First-principles data

| Crystal | Space group | Method | Calculated band gap [eV] |
|---|---|---|---|
| monoclinic ZrTiSb₂ | P2₁ | N12-SX | 0.0 |